Calculated properties

## EuGeO5Zr in P-1
PBE+U results
highest spin moment of any atom: 6.730 Bohr magnetons

## ordered Cd0.5Hg0.5S in P-4m2, -0.75% biaxial strain in the (001) plane
DFT-PBEsol results
(001) out-of-plane strain: 1.107 %

## As3GaIn3Sb in Pmm2
MACE-MPA-0 (machine-learned potential) results
atomic volume: 29.7 Å^3/atom

## Si5Sn in P3m1
PET-OMAD-S (machine-learned potential) results
G_Hill: 37.88 GPa
modulus of elasticity (Hill average): 97.37 GPa
c11: 132.0 GPa
c12: 49.65 GPa
c13: 42.95 GPa
c33: 145.1 GPa

## Mg4SSeTe2 in Pm, at 1.5 GPa
DFT-PBE results
atomic volume: 28.2 Å^3/atom

## Ge4SSe2Te in Pm
DFT (LDA) results
harmonic average of the effective mass of holes over crystal directions: 0.470 m₀

## Pb2TiHfO6 in P4/mmm
SevenNet-l3i5 (machine-learned potential) results
atomic volume: 13.4 Å^3/atom

## BST 50/50 in P4/mmm
PBEsol+U results
effective mass of electrons: 0.64 m₀

## Mn2Ni4ZnGe in C2/m, +1.2% uniaxial strain along [001]
DFT-PBEsol results
atomic volume: 11.6 Å^3/atom

## ordered Zr0.5Ti4.5Ge3 in Amm2, +1.6% biaxial strain in the (010) plane, other dimensions held
DFT-PBE results
density of electronic states g(E) within roughly 0.4 eV on either side of the Fermi level: 0.794 states/eV per atom
strain energy E_s: 7.655 meV/atom
mean in-plane stress (negative in compression): 4.378 GPa

## HfO6PbSr2 in P4/mmm
MACE-MPA-0 (machine-learned potential) results
lowest zone-center optical phonon frequency (negative if imaginary): -88.10 cm^-1

## GeSi2N4 in Pm, +0.75% biaxial strain in the (100) plane
GFN1-xTB (tight binding) results
atomic volume: 11.9 Å^3/atom

## magnesium germanium nitride in P3m1, +1% biaxial strain in the (0001) plane, other dimensions held
DFT-PBEsol results
strain energy E_s: 2.397 meV/atom
mean in-plane stress (negative in compression): 3.323 GPa

## As6Nb5 in P63/mcm
DFT (LDA) results
remark: doubtful: it includes the strain energy of another functional's geometry
heat of formation: -0.41 eV atom⁻¹

## ordered WS0.25Se1.75 in P3m1
GFN1-xTB (tight binding) results
effective mass of electrons: 0.70 m₀

## GaInO6Sc2 in R32, R32 order with 0% unlike pairs
DFT-PBE results
heat of formation: -2.57 eV atom⁻¹

## AlCdInO4 in R3m
DFT-PBEsol results
remark: doubtful: the differences between the cells may be largely numerical noise or rounding
harmonic average of the effective mass of holes over crystal directions: 2.600 m₀

## ordered SnS0.5Se0.5 in R-3m
PW91 results
atomic volume: 27.0 Å^3/atom

## Mo2S6W, 2D sheet, +0.8% biaxial strain in its plane
rev-vdW-DF2 results
ionisation energy: 5.82 eV

## thenardite (Na2SO4) in Fddd, +2% uniaxial strain along [100]
DFT (LDA) results
largest Na–ligand distance in the first coordination shell: 2.440 angstrom
strain averaged over the two transverse directions: -0.526 %

## Pt5Ta3W2 in P4/mmm, -0.75% biaxial strain in the (001) plane
DFT-PBEsol results
(001) out-of-plane strain: 0.656 %

## NNbTa in P4/nmm
DFT-PBEsol results
density of electronic states g(E) within roughly 0.2 eV on either side of the Fermi level: 0.598 states/eV per atom

## Cd4MnSe5 in R3m, at 4 GPa
DFT-PBEsol results
volumetric strain: -6.364 %

## antiperovskite CInTi3 in Pm-3m
DFT-PBE results
density of electronic states g(E) within roughly 0.2 eV on either side of the Fermi level: 0.701 states/eV per atom